DFT results

rhombohedral ZrTiC2 (zirconium titanium carbide) (R-3m, rhombohedral) | r2SCAN | G-modulus 175 GPa | elastic modulus (E) 423 GPa